Simulation summary

According to hybrid DFT (HSE06), ytterbium at the barium position in cubic perovskite BaNbO3 (sublattice concentration 1/8) (remark: doubtful: it includes the strain energy of another functional's geometry) has a substitutional energy of 0.87 eV.